Simulation summary

When Ti₃SiN₂ [P6₃/mmc, hexagonal] (at the lattice parameters of Ti₃GeN₂) is calculated with DFT-r2SCAN, the electron-phonon resistivity at 300 K is 56 μΩ-cm. We ran DFT-r2SCAN on Ca₂CuAl₇ [P4mm, tetragonal] and found that its electron-phonon resistivity at 300 K is 13 μΩ-cm. When MgIr₄Zn₂Ga [P4/mmm, tetragonal] is calculated with DFT-r2SCAN, the electron-phonon resistivity at 300 K is 5 μΩ-cm. We ran DFT-PBEsol on Zr2WMo3 [R-3m] and found that its electron-phonon resistivity at 300 K is 12 μΩ-cm. We ran DFT-PBEsol on Y3Mg2In [P4/mmm] and found that its electron-phonon resistivity at 300 K is 51 μΩ-cm. We ran DFT-r2SCAN on Ag2CuGeS4 [I-4] (on the lattice of Ag2CuSiS4) and found that its electron-phonon resistivity at 300 K is 101 μΩ-cm. We ran DFT-PBEsol on Ru₂CuNi [Pmm2, orthorhombic] and found that its electron-phonon resistivity at 300 K is 12 μΩ-cm. When Zr₃IrCuNiAl₃ [P6̄, hexagonal] is calculated with DFT-r2SCAN, the electron-phonon resistivity at 300 K is 47 μΩ-cm. When Y₃PdAl₃Ge₂ [P6̄2m, hexagonal] is calculated with DFT-PBEsol, the electron-phonon resistivity at 300 K is 51 μΩ-cm. We ran DFT-PBEsol on BaRhNiGa₂ [I4̄m2, tetragonal] and found that its electron-phonon resistivity at 300 K is 26 μΩ-cm. When Mo₂P₃ [P6̄m2, hexagonal] is calculated with DFT-PBEsol, the electron-phonon resistivity at 300 K is 27 μΩ-cm. We ran DFT-PBEsol on Zr₆PdSb [Pm3̄, cubic] (at the lattice parameters of Ti₆PdSb) and found that its electron-phonon resistivity at 300 K is 30 μΩ-cm. We ran DFT-r2SCAN on Ru₃RhAl₄ [Pmmm, orthorhombic] and found that its electron-phonon resistivity at 300 K is 10 μΩ-cm. As measured, unstrained Pt (Fm-3m) has a resistivity of 10.6 μΩ cm (wire). We ran DFT-PBEsol on Pt [Fm-3m] (+0.75% biaxial strain in the (111) plane) and found that its electron-phonon resistivity at 300 K is 8 μΩ-cm. When GaAl₅ [P3̄m1, trigonal] is calculated with DFT-r2SCAN, the electron-phonon resistivity at 300 K is 4 μΩ-cm. We ran DFT-r2SCAN on BaSrIrGa [R3m, rhombohedral] (remark: doubtful) and found that its electron-phonon resistivity at 300 K is 83 μΩ-cm.